Simulation summary

| Compound | Space group | Theory | Remark | Aggregate shear-wave velocity VS [km s⁻¹] | θD from elastic constants [K] |
|---|---|---|---|---|---|
| Y4Se3STe2 | C2 | PET-OMAD-S (machine-learned potential) | - | 2.199 | 233.5 |
| ZrSc₂Pt₃Zn₃ | Amm2 | PET-OMAD-S (machine-learned potential) | - | 1.947 | 254.5 |
| Li9Si2Ge | Immm | MACE-MPA-0 (machine-learned potential) | - | 3.277 | 438.9 |
| Zr₂GaSe₃S | C2/m | PET-OMat-S (machine-learned potential) | - | 2.052 | 228.4 |
| PdPtNi₃GeSi₃ | Pm | PET-OMat-S (machine-learned potential) | - | 1.987 | 282.7 |
| Ti₄NbW₃Cu₄ | I4mm | r²SCAN | - | 2.585 | 351.8 |
| Ba₂Mn₂Rh₂As₃P | C2 | PET-OMat-S (machine-learned potential) | - | 2.171 | 259.0 |
| PdPtOCl2 | C2/c | MACE-MPA-0 (machine-learned potential) | doubtful: it relaxed to a cell whose proportions differ from the given one's by over 8% | 1.101 | 131.2 |
| Ta₇VCr₂Rh₂ | Cm | PET-OMat-S (machine-learned potential) | - | 2.273 | 301.0 |
| Ir₃RuO₈ | Immm | r²SCAN | - | 3.211 | 489.0 |
| Ag₆AsPO₈ | R3 | MACE-MPA-0 (machine-learned potential) | - | 1.332 | 182.4 |
| Ba₂SrTi₂O₇ | Cmmm | rigid-ion Morse (force field) | - | 3.180 | 440.0 |
| PdCu₂Au₂ | C2/m | PET-OMAD-S (machine-learned potential) | - | 1.622 | 225.0 |
| Ag₁₂CuAu | Cmmm | EAM (force field) | - | 1.721 | 225.6 |
| Hf₄Bi₅Sb₃ | Fmm2 | PET-MAD-S 1.6 (machine-learned potential) | - | 1.594 | 180.3 |
| TiInNi₂O₆ | R3 | PET-OMat-S (machine-learned potential) | - | 2.225 | 339.5 |